Simulation summary

When a strontium atom occupying a hafnium lattice site in baddeleyite-type HfO₂ (net spin 1 μB at charge +1 and 0 μB at charge 0, in a metastable form at charge 0) is calculated with DD-r2SCAN (remark: the host also self-traps holes; such values missed their lab check), the vertical photoionization energy (hole release from charge +1) is 2.62 eV.